Simulation summary

Q: What does TASK give for O vacancy near the amorphous HfO2/amorphous InGaZn4O7 interface (5.5 Å from interface 1 in a-InGaZn4O7, coordinated by 1 In and 3 Zn) (remark: one site in one model; a metastable level in HSE06; not converged with the cell's size; the same calculation in HSE06 missed its lab check)?
A: The +1/0 CTL referenced to the VBM of amorphous InGaZn4O7 is 1.11 eV.

Task: estimate the HISS result for O vacancy decorated with 2 H atoms near the amorphous Al2O3/amorphous InGaZn4O7 interface (d_int = 6.4 Å (in a-InGaZn4O7, from interface #1)) (remark: one site in one model; a metastable level in HSE06; the same calculation in HSE06 missed its lab check).
Answer: +1/0 CTL referenced to the VBM of amorphous InGaZn4O7 2.33 eV